{"formula": "HfZrSn2O8", "sg": "Pm", "xc": "HSEsol", "calculated smallest direct gap [eV]": 4.358}